First-principles data

LaAsS in No. 62, (010) slab, slab thickness = 3.9 Å | r2SCAN | surface energy per unit area: 0.7 J/m2